Computed values

Within rev-vdW-DF2, an ordered monolayer of the carboxylic acid C7H6O2 (R-COOH → RCOO* + ½ H2, R = phenyl) on bare Ta(110) (5.21 molecules per nm², 2 per cell) (remark: this kind of calculation missed its lab check; such tilts were far too large; a carboxylate has bent over, and binds through its carbon too) is found to have a mean θ_tilt (tail axis to surface normal) of 15.5 °. Within rev-vdW-DF2, an ordered monolayer of the alcohol C12H26O (R-OH → RO* + ½ H2, R = dodecyl) on bare Cu(100) surface (packing density 5.26 molecules/nm², 2 per supercell) (remark: this kind of calculation missed its lab check; such tilts were far too large) is found to have a mean θ_tilt (tail axis to surface normal) of 29.5 °. An ordered monolayer of the thiol C4H10S (R-SH → RS* + H*, R = butyl, H* on a surface anion) on pristine m-ZrO2(-111) (packing density 4.51 molecules/nm², 2 per supercell) was studied in rev-vdW-DF2 (remark: this kind of calculation missed its lab check; such tilts were far too large; protons moved, so the layer isn't quite the equation's product), where its mean θ_tilt (tail axis to surface normal) equals 19.5 °.